{"formula": "clean W(110)", "case": "reaction MoO2(acac)2 → C10H13MoO6* + H* (by C-H scission; MoO2(acac)2 = bis(acetylacetonato)dioxomolybdenum) at a full inhibitor layer of butanethiol (bound by BuSH → C4H9S* + ½ H2; 6.1 per nm²), less one molecule per cell,, supercell area of 1.48 nm²", "xc": "rev-vdW-DF2//r2SCAN+rVV10", "remark": "not checked against measurements; the reference layer relaxed to a lower form", "adsorbed-product state energy with respect to the isolated reactants [eV]": 0.32}
{"formula": "methylated amorphous SiO2 (a model of SiOCH), with 2.8 Si-CH3 and 1.4 OH per nm²", "case": "reaction O-[C3H9Si]* + TiI4 → O-TiI3* + [C3H9Si]I at a full inhibitor layer of (dimethylamino)trimethylsilane (bound by SiMe3(NMe2) + H* → SiC3H9* + C2H7N; 0.7 per nm²), 1.45 nm² cell, gas at 10 Pa", "xc": "transition-state theory on optB88-vdW//r2SCAN+rVV10", "remark": "not checked against measurements; one patch of a glass that a learned potential made; the slab may have a lower form; with estimated vibrations", "log10 of the forward rate constant from the adsorbed state (s⁻¹) at 400 °C": -2.8}
{"formula": "unpassivated a-HfO2 slab without adsorbates", "case": "reaction Mo(PhEt)2 → Mo(PhEt)* + PhEt (Mo(PhEt)2 = bis(ethylbenzene)molybdenum), A = 1.19 nm², P = 10 Pa", "xc": "transition-state theory on HSE06-D3(BJ)//r2SCAN+rVV10", "remark": "r2SCAN+rVV10 missed its lab check on sticking probabilities; a higher saddle may lie on the way; a lower path may exist; an unconfirmed saddle; an upper limit; crowded by its periodic images; one patch of a glass that a learned potential made", "Arrhenius activation energy of the surface reaction starting from the adsorbed state at 250 °C [eV]": 1.95, "log10 of the forward rate constant from the adsorbed state (s⁻¹) at 250 °C": -6.2}
{"formula": "TiN (100), bare", "case": "reaction Ru(PhEt)(Et-chd) → Ru(PhEt)* + Et-chd* (Ru(PhEt)(Et-chd) = (1-ethyl-1,4-cyclohexadiene)(ethylbenzene)ruthenium) at a full inhibitor layer of trimethoxy(propyl)silane (bound by Si(nPr)(OMe)3 → SiC5H13O2* + CH3O*; 1.7 per nm²), less one molecule per cell,, A = 1.78 nm², P = 10 Pa", "xc": "transition-state theory on optB88-vdW//r2SCAN+rVV10", "remark": "not checked against measurements; from a constrained structure, not a true saddle; the top may be a constrained point on the way into the layer; with estimated vibrations", "log10 of the forward rate constant from the adsorbed state (s⁻¹) at 250 °C": 3.0, "log10 k_r (reverse reaction, k_r in s⁻¹) at 250 °C": -7.2, "log10 of the probability of reaction per gas-surface collision at 250 °C": -4.3}
{"formula": "clean Cu(110)", "case": "reaction Ru(tmm)(CO)3 → Ru(CO)3* + tmm* (Ru(tmm)(CO)3 = tricarbonyl(trimethylenemethane)ruthenium) at a full inhibitor layer of (dimethylamino)trimethylsilane (bound by SiMe3(NMe2) → SiC5H14N* + ½ H2; 1.9 per nm²), less one molecule per cell,, supercell area of 1.08 nm²", "xc": "rev-vdW-DF2//r2SCAN+rVV10", "remark": "not checked against measurements; from a constrained structure, not a true saddle", "transition-state level, with the zero of energy at the separated reactants [eV]": -0.62, "E_TS − E_IS, with the adsorbed state as initial state (IS) [eV]": 0.81, "shift of the transition-state energy by the inhibitor, inhibited less uninhibited surface, each at its best site [eV]": 1.12}
{"formula": "clean Ru(0001)", "case": "reaction Ru(tmm)(CO)3 → Ru(tmm)(CO)2* + CO* (Ru(tmm)(CO)3 = tricarbonyl(trimethylenemethane)ruthenium) at a full inhibitor layer of 1,2-ethanedithiol (bound by ethanedithiol → C2H5S2* + ½ H2; 3.2 per nm²), supercell area of 1.57 nm²", "xc": "optB88-vdW//r2SCAN+rVV10", "remark": "not checked against measurements; from a constrained structure, not a true saddle; the inhibitors move aside, over an unknown barrier; the top may be a constrained point on the way into the layer", "transition-state level, with the zero of energy at the separated reactants [eV]": -0.20, "shift of the transition-state energy by the inhibitor, inhibited less uninhibited surface, each at its best site [eV]": 2.95}